Simulation summary

crystal  space group  case  theory  remark  result  lab value
ZrHfC  Pmn21  molybdenum-for-hafnium substitution (MoHf), 1/8 substitution  LDA  -  energy of substitution 0.62 eV  -
NiSi  -  film with its surfaces parallel to the (001) planes, thickness ~8 Å, Pd replacing the outermost Ni atoms  PBEsol  -  average nearest-neighbor distance 2.282 Å; out-of-plane distance between the outermost atoms 7.363 Å; d_NN between a substituted site and the rest of the film 2.402 Å  -
MnP-type MoAs  -  (100)-oriented surface, thickness t = 12.1 Å  PBE  -  calculated E_gap 0.00 eV  -
Ta2LuYO8  C2  neutral oxygen self-interstitial (O_i), 24 atoms per supercell  HSE06@PBE  -  calculated maximum bandgap in the neighbourhood of the Fermi energy 5.606 eV; calculated E_LUMO − E_HOMO 5.606 eV  -
Cs3ScV2O8  P-3m1  -  PBE  -  effective mass of electrons 1.25 m0  -
ZrHf5N6  C2/m  (100)-oriented surface, thickness t = 13.5 Å  r2SCAN  doubtful  DOS near E_F (about ±0.2 eV) 0.306 states/eV per atom  -
wurtzite ZnS  P63mc  (10-10)-oriented surface, thickness t = 13.1 Å  PBE+D3  -  calculated direct gap E_g,dir 2.332 eV  bulk ZnS (2H, P63mc): band gap 3.91 eV (2 K, gap at Gamma)
Al2Ga2P3Sb  R3m  neutral antimony vacancy (VSb), 32 atoms per supercell  LDA  -  mean outward relaxation of the nearest neighbours around the defect -0.299 Å; max. displacement of host atoms 0.496 Å  -